Relaxed structures from a DFT study of N on O's site near the interface of SiO2 on the polar faces of 4H-SiC

They can include metastable forms and reference structures, such as a clean host or a free molecule. Learned potentials proposed many of the starting structures, and made any amorphous part.

A periodic cell (C182H16NO125Si240, net moment 1 μB), relaxed in HSE06:
564
Lattice="10.6704 11.089 0 -11.524 11.089 0 -0.8096 0.6209 25.9901" pbc="T T T"
C 4.057 4.634 0.514
C 3.631 15.722 0.513
C 3.166 7.625 0.638
C 2.739 18.713 0.638
C 0.968 5.301 0.734
C -4.944 6.863 0.714
C 6.153 6.863 0.714
C -2.825 9.032 0.714
C 8.271 9.032 0.713
C -3.561 12.136 0.744
C 7.536 12.136 0.744
C -6.59 12.723 0.659
C 4.508 12.722 0.659
C 0.542 16.389 0.734
C 1.886 2.381 0.773
C -1.084 3.053 0.804
C -1.914 6.068 0.817
C 0.181 8.29 0.817
C -5.793 9.817 0.792
C 5.304 9.817 0.793
C -8.78 10.561 0.772
C 2.317 10.561 0.773
C -0.674 11.203 0.781
C 10.423 11.203 0.78
C 1.46 13.47 0.774
C -1.51 14.141 0.804
C -4.493 14.98 0.79
C 6.604 14.979 0.791
C -2.34 17.157 0.815
C -0.246 19.379 0.816
Si 2.75 5.852 1.181
Si -7.898 13.987 1.244
Si 3.2 13.986 1.244
Si 2.324 16.94 1.181
Si -6.224 8.086 1.342
Si 4.874 8.086 1.342
Si -4.065 10.327 1.282
Si 7.032 10.327 1.282
Si -5.79 16.219 1.303
Si 5.307 16.218 1.303
Si 0.606 3.58 1.398
Si -2.362 4.32 1.402
Si -0.228 6.585 1.447
Si -3.245 7.322 1.359
Si 1.893 8.819 1.355
Si -1.117 9.5 1.389
Si -7.064 11.044 1.372
Si 4.033 11.043 1.373
Si -10.066 11.751 1.393
Si 1.032 11.751 1.394
Si -4.928 13.265 1.362
Si 6.169 13.265 1.363
Si 0.18 14.669 1.398
Si -2.788 15.41 1.401
Si -0.654 17.674 1.446
Si -3.672 18.411 1.357
Si 1.466 19.908 1.354
Si -1.544 20.589 1.388
Si -1.892 12.455 1.511
Si 9.205 12.455 1.511
C 2.749 5.843 3.131
C 2.323 16.931 3.131
C -3.223 7.319 3.24
C -6.221 8.072 3.224
C 4.876 8.073 3.224
C 1.904 8.806 3.24
C -4.064 10.313 3.199
C 7.033 10.313 3.199
C -7.063 11.036 3.249
C 4.034 11.036 3.25
C -4.931 13.241 3.245
C 6.166 13.24 3.246
C -7.904 13.987 3.169
C 3.193 13.987 3.17
C -5.798 16.201 3.202
C 5.299 16.201 3.202
C -3.65 18.408 3.239
C 1.477 19.894 3.24
C 0.618 3.609 3.273
C -2.363 4.357 3.272
C -0.223 6.572 3.298
C -1.099 9.521 3.268
C -10.057 11.757 3.27
C 1.041 11.757 3.271
C -1.923 12.477 3.343
C 9.174 12.477 3.343
C 0.192 14.698 3.273
C -2.789 15.447 3.271
C -0.649 17.661 3.297
C -1.526 20.61 3.267
Si 2.34 4.126 3.827
Si 4.446 6.342 3.828
Si -4.507 8.572 3.839
Si 6.59 8.572 3.84
Si -6.216 14.477 3.848
Si 4.881 14.476 3.849
Si 1.914 15.215 3.827
Si 4.02 17.43 3.828
Si 0.209 1.896 3.928
Si -0.653 4.844 3.898
Si -3.662 5.595 3.859
Si 1.496 7.072 3.857
Si -1.517 7.804 3.894
Si -7.492 9.307 3.87
Si 3.605 9.307 3.871
Si 0.617 10.026 3.886
Si -2.373 10.751 3.905
Si 8.724 10.75 3.905
Si -5.354 11.518 3.867
Si 5.743 11.518 3.868
Si -8.34 12.268 3.862
Si 2.757 12.268 3.863
Si -0.217 12.985 3.928
Si -3.227 13.723 3.896
Si 7.87 13.722 3.897
Si -1.08 15.933 3.898
Si -4.088 16.684 3.859
Si 1.07 18.161 3.856
Si -1.944 18.893 3.893
Si 0.19 21.115 3.886
C 2.343 4.126 5.736
C -3.657 5.596 5.748
C 4.452 6.344 5.73
C 1.493 7.074 5.75
C -4.509 8.566 5.737
C 6.588 8.566 5.737
C -6.213 14.47 5.746
C 4.885 14.47 5.747
C 1.916 15.215 5.737
C -4.084 16.685 5.748
C 4.025 17.433 5.73
C 1.066 18.162 5.749
C 0.2 1.897 5.799
C -0.656 4.849 5.774
C -1.514 7.807 5.773
C -7.491 9.304 5.762
C 3.606 9.305 5.763
C 0.621 10.03 5.778
C -2.375 10.754 5.783
C 8.722 10.754 5.783
C -5.355 11.506 5.756
C 5.742 11.506 5.758
C -8.341 12.262 5.762
C 2.757 12.262 5.763
C -0.226 12.986 5.8
C -3.228 13.721 5.774
C 7.868 13.721 5.775
C -1.082 15.938 5.774
C -1.941 18.896 5.773
C 0.193 21.118 5.778
Si 0.64 3.629 6.382
Si -2.371 4.361 6.374
Si 2.762 5.844 6.384
Si -0.217 6.579 6.372
Si -3.234 7.328 6.363
Si -6.214 8.067 6.371
Si 4.884 8.067 6.372
Si 1.907 8.798 6.391
Si -1.087 9.531 6.4
Si -4.083 10.277 6.397
Si 7.014 10.277 6.398
Si -7.061 11.026 6.391
Si 4.036 11.026 6.393
Si -10.043 11.757 6.404
Si 1.055 11.757 6.406
Si -1.946 12.484 6.387
Si 9.151 12.484 6.388
Si -4.94 13.227 6.377
Si 6.157 13.226 6.38
Si -7.912 13.982 6.387
Si 3.186 13.982 6.389
Si 0.213 14.718 6.383
Si -2.797 15.45 6.374
Si -5.796 16.201 6.36
Si 5.301 16.2 6.362
Si 2.335 16.933 6.384
Si -0.643 17.667 6.372
Si -3.661 18.417 6.363
Si 1.48 19.887 6.39
Si -1.514 20.62 6.401
C -0.212 6.583 8.246
C -3.236 7.333 8.236
C -2.793 15.447 8.249
C -5.799 16.202 8.242
C 5.299 16.202 8.243
C -0.638 17.672 8.246
C -3.663 18.423 8.237
C 0.645 3.629 8.258
C -2.367 4.358 8.25
C 2.759 5.843 8.28
C -6.211 8.065 8.264
C 4.886 8.065 8.265
C -9.19 8.797 8.278
C 1.907 8.798 8.28
C -1.085 9.536 8.282
C -4.083 10.281 8.286
C 7.013 10.281 8.288
C -7.063 11.022 8.285
C 4.034 11.022 8.288
C -10.045 11.76 8.291
C 1.053 11.76 8.293
C -1.947 12.481 8.257
C 9.149 12.48 8.258
C -4.943 13.217 8.258
C 6.153 13.216 8.26
C -7.911 13.976 8.284
C 3.187 13.975 8.286
C 0.219 14.718 8.259
C 2.332 16.931 8.28
C -1.513 20.625 8.283
Si -1.057 3.106 8.848
Si -1.934 6.116 8.823
Si -1.483 14.195 8.848
Si -4.532 14.948 8.832
Si 6.564 14.947 8.835
Si -2.361 17.205 8.824
Si 1.053 5.347 8.91
Si -4.933 6.832 8.888
Si -7.908 7.566 8.915
Si 3.189 7.566 8.916
Si 0.199 8.301 8.901
Si -2.8 9.046 8.9
Si -5.789 9.784 8.919
Si 5.308 9.784 8.922
Si -8.766 10.523 8.912
Si 2.332 10.523 8.916
Si -11.762 11.267 8.907
Si -0.664 11.267 8.908
Si -3.649 12.008 8.913
Si 7.447 12.008 8.916
Si -6.642 12.743 8.936
Si 4.456 12.741 8.941
Si -9.614 13.491 8.923
Si 1.484 13.491 8.925
Si -7.49 15.698 8.916
Si 3.607 15.698 8.917
Si 0.626 16.436 8.911
Si -5.36 17.921 8.887
Si -0.228 19.39 8.901
Si -3.228 20.136 8.903
C -1.044 3.093 10.707
C -1.934 6.12 10.67
C -1.47 14.182 10.707
C -4.54 14.938 10.68
C 6.556 14.937 10.683
C -2.361 17.21 10.67
C 1.052 5.342 10.817
C -4.931 6.831 10.783
C -7.904 7.568 10.819
C 3.193 7.568 10.82
C 0.195 8.295 10.789
C -2.8 9.043 10.791
C -5.789 9.785 10.821
C 5.309 9.784 10.825
C -8.772 10.524 10.798
C 2.328 10.524 10.803
C -11.766 11.274 10.796
C -0.668 11.274 10.797
C -3.645 12.012 10.82
C 7.451 12.012 10.824
C -9.616 13.499 10.826
C 1.482 13.499 10.829
C -7.486 15.699 10.82
C 3.612 15.698 10.822
C 0.626 16.431 10.818
C -5.358 17.919 10.782
C -0.232 19.384 10.789
C -3.229 20.134 10.795
C -6.644 12.742 10.861
C 4.453 12.739 10.868
Si -2.365 4.354 11.088
Si -2.791 15.443 11.088
Si -5.326 5.093 11.386
Si -0.258 6.561 11.394
Si -3.215 7.298 11.385
Si -9.2 8.799 11.416
Si 1.897 8.799 11.417
Si -1.083 9.542 11.392
Si -4.075 10.278 11.426
Si 7.02 10.28 11.438
Si -10.054 11.765 11.403
Si 1.045 11.765 11.406
Si -4.918 13.255 11.442
Si 6.178 13.254 11.449
Si -5.752 16.182 11.384
Si -0.684 17.65 11.395
Si -3.642 18.388 11.385
Si -1.511 20.631 11.393
Si -1.511 1.426 11.452
Si 0.603 3.621 11.454
Si 2.764 5.843 11.451
Si -6.197 8.061 11.462
Si 4.901 8.06 11.463
Si -7.079 11.002 11.467
Si 4.022 10.998 11.48
Si -1.937 12.514 11.451
Si -7.924 13.991 11.495
Si 3.174 13.991 11.5
Si 0.177 14.711 11.456
Si 2.338 16.933 11.452
C -2.358 4.337 12.811
C -2.784 15.426 12.81
C -5.28 5.081 13.264
C -0.285 6.53 13.294
C -3.196 7.267 13.278
C -9.219 8.796 13.289
C 1.878 8.795 13.29
C -1.08 9.556 13.261
C -4.066 10.268 13.309
C 7.019 10.279 13.325
C -10.052 11.766 13.259
C 1.049 11.766 13.262
C -5.706 16.167 13.263
C -0.712 17.619 13.295
C -3.623 18.356 13.278
C -1.508 20.645 13.26
C -1.516 1.451 13.427
C 0.563 3.625 13.405
C 2.784 5.858 13.354
C -6.179 8.057 13.403
C 4.919 8.053 13.404
C -7.093 10.983 13.385
C 4.019 10.979 13.402
C -1.942 12.539 13.427
C -4.902 13.266 13.368
C 6.194 13.266 13.379
C 0.137 14.714 13.408
C 2.358 16.948 13.354
C -7.944 14.011 13.455
C 3.155 14.011 13.461
Si -0.904 4.791 13.839
Si -3.459 5.435 13.786
Si -1.501 7.812 13.842
Si -1.332 15.88 13.84
Si -3.886 16.523 13.786
Si -1.928 18.901 13.841
Si -2.742 2.88 13.869
Si -6.543 6.299 13.918
Si 4.555 6.294 13.919
Si 1.421 7.07 13.891
Si -10.48 10.045 13.879
Si 0.618 10.045 13.879
Si -2.367 10.771 13.925
Si 8.728 10.773 13.925
Si -5.353 11.506 13.935
Si -3.17 13.968 13.867
Si 0.995 18.161 13.893
Si 0.223 1.872 13.989
Si 2.244 4.196 14.037
Si -4.435 8.523 13.957
Si 6.664 8.524 13.956
Si -7.541 9.218 14.036
Si 3.555 9.212 14.032
Si 5.742 11.518 13.963
Si -8.369 12.239 13.95
Si 2.733 12.236 13.959
Si -0.203 12.961 13.989
Si -6.176 14.499 13.951
Si 4.922 14.504 13.957
Si 1.818 15.287 14.04
C -2.378 4.406 15.127
C -2.807 15.493 15.126
H 1.262 7.14 15.338
H 0.838 18.228 15.341
O -6.304 6.159 15.546
O 4.793 6.151 15.547
O -1.553 7.943 15.473
O -10.428 10.214 15.523
O 0.667 10.213 15.524
O -1.985 19.03 15.47
O 0.431 1.657 15.649
O -4.103 8.543 15.585
O 6.992 8.559 15.585
O -7.791 8.928 15.645
O 3.322 8.933 15.648
O -2.377 10.504 15.556
O 8.735 10.509 15.555
N -5.509 11.321 15.609
O 5.637 11.534 15.579
O -8.569 12.114 15.582
O 2.522 12.115 15.588
O -0.002 12.744 15.65
O -6.016 14.706 15.582
O 5.088 14.717 15.586
O 1.987 4.483 15.653
O 1.563 15.583 15.655
Si -2.614 8.99 16.122
Si -3.037 20.088 16.12
H -2.394 4.446 16.212
Si -9.993 11.631 16.212
Si 1.099 11.63 16.214
H -2.825 15.532 16.211
Si -6.345 15.988 16.512
Si 4.757 16.001 16.513
H -0.705 1.762 17.084
Si 2.395 5.129 17.09
O 2.441 6.743 17.087
Si 3.069 8.241 17.109
Si -8.014 8.254 17.114
Si 5.787 11.837 17.144
H -1.137 12.851 17.08
Si 1.974 16.229 17.092
O 2.032 17.843 17.098
Si -5.317 11.811 17.217
O -4.092 12.857 17.341
O 7.017 12.862 17.328
O -7.652 15.646 17.396
O 3.45 15.654 17.396
O -4.832 5.276 17.651
O -2.371 8.929 17.692
O 4.453 12.549 17.739
O -5.263 16.345 17.651
O -2.776 20.029 17.687
O -6.55 8.225 17.786
O 4.524 8.188 17.796
O -9.873 11.49 17.813
O 1.22 11.489 17.814
O -6.663 12.54 17.762
O -1.084 1.544 17.944
O 6.058 10.405 17.861
O -1.518 12.632 17.939
O -4.99 10.435 18.024
O -9.013 9.099 18.069
O 2.069 9.091 18.057
O 1.505 4.584 18.325
O 1.08 15.684 18.324
Si -2.922 13.246 18.386
Si 8.177 13.242 18.386
O -2.386 3.774 18.513
O -2.813 14.868 18.503
Si 5.569 9.069 18.638
O -2.16 6.473 18.715
Si -5.527 9.063 18.698
O -2.585 17.566 18.711
Si -2.721 7.978 18.945
Si -9.625 10.32 18.936
Si 1.473 10.316 18.932
Si -3.142 19.074 18.932
O -4.752 19.159 19.038
O -4.33 8.052 19.086
Si 4.115 13.304 19.136
Si -5.231 5.034 19.244
Si -6.99 13.296 19.162
Si -5.659 16.113 19.246
O -8.548 13.689 19.296
O 2.554 13.694 19.27
O -6.059 14.563 19.428
O 5.043 14.572 19.408
Si -2.414 5.067 19.49
Si -2.839 16.158 19.483
Si 1.454 14.802 19.646
O -0.367 21.107 19.648
Si 1.875 3.713 19.654
H -6.28 5.933 19.714
O 0.065 10.021 19.655
H -6.706 17.017 19.713
O 7.749 12.545 19.781
O -3.346 12.563 19.789
O -6.288 9.503 20.041
O 4.861 9.556 19.991
O -3.89 5.219 20.132
O -4.315 16.308 20.127
O 0.517 3.013 20.189
O -8.605 10.666 20.168
O 2.508 10.653 20.152
O 0.097 14.102 20.183
O -2.046 8.59 20.262
O -6.57 12.231 20.292
O 4.524 12.252 20.28
O -2.484 19.683 20.26
O -1.751 15.934 20.648
O -1.327 4.849 20.656
Si -7.059 10.752 20.691
Si 4.054 10.765 20.667
Si -1.007 9.688 20.815
Si -1.437 20.775 20.812
O 2.427 4.661 20.876
O 2.008 15.744 20.873
Si -0.522 3.598 21.297
O -1.855 10.973 21.31
O 9.246 10.973 21.313
Si 8.246 12.249 21.281
Si -2.849 12.253 21.285
Si -0.943 14.686 21.291
O -1.557 2.455 21.74
O -1.974 13.543 21.745
O 1.052 6.698 21.767
O 0.631 17.783 21.764
O -0.239 9.014 22.072
O -0.666 20.096 22.065
Si 1.651 5.247 22.179
O -6.59 10.688 22.241
O 4.515 10.684 22.218
O -4.175 12.024 22.209
O 6.921 12.023 22.205
Si 1.231 16.332 22.174
O 0.41 4.218 22.49
O -0.011 15.305 22.484
Si 0.195 7.637 22.767
Si -0.229 18.72 22.763
Si -5.473 11.534 23.072
Si 5.622 11.528 23.064
O -1.124 6.794 23.226
O -1.547 17.877 23.223
O 2.531 5.498 23.513
O 2.111 16.58 23.51
O -6.293 12.669 23.848
O 4.797 12.657 23.843
O 0.721 19.007 24.048
O -2.265 4.463 24.129
O 1.147 7.922 24.051
O -2.691 15.551 24.13
O -7.412 14.791 24.242
O 3.697 14.789 24.245
O -1.34 2.035 24.341
O -6.023 5.997 24.327
O -7.165 8.187 24.288
O 3.933 8.188 24.288
O -4.425 8.252 24.305
O -4.93 10.659 24.304
O 6.164 10.652 24.296
O -1.765 13.123 24.342
O -6.453 17.085 24.327
O -4.85 19.338 24.305
O -8.722 10.116 24.352
O 2.379 10.119 24.353
O -2.386 10.381 24.361
O -11.099 11.254 24.354
O -0.001 11.252 24.355
O -8.893 12.669 24.384
O 2.202 12.674 24.385
O -2.815 21.47 24.36
Si -1.506 5.879 24.494
Si -1.93 16.966 24.493
Si -7.849 16.266 24.618
Si 3.253 16.263 24.617
Si -5.782 7.518 24.838
Si 5.314 7.517 24.838
Si -8.66 8.563 24.779
Si 2.438 8.566 24.78
Si 7.312 9.677 24.849
Si -7.443 13.295 24.765
Si 3.656 13.293 24.764
Si -3.784 9.679 24.851
Si -9.599 11.324 24.922
Si 1.499 11.326 24.922
Si -1.465 11.631 24.91
Si 9.631 11.632 24.909
Si -2.3 3.124 25.071
Si -2.725 14.213 25.072
O -0.099 5.668 25.314
O -0.524 16.755 25.314
O -2.543 6.765 25.375
O -4.074 13.234 25.36
O 7.02 13.234 25.359
O -2.966 17.855 25.374
H 0.994 3.011 25.669
H -0.648 8.866 25.713
H -6.633 10.449 25.69
H 4.465 10.449 25.691
H 0.567 14.099 25.67
H -5.272 15.588 25.686
H 5.825 15.587 25.687
H -1.075 19.955 25.712
